Simulation summary

yttrium aluminum nitride YAlN$_{2}$ in P3m1 / HSE06 hybrid DFT / calculated energy gap: 2.84 eV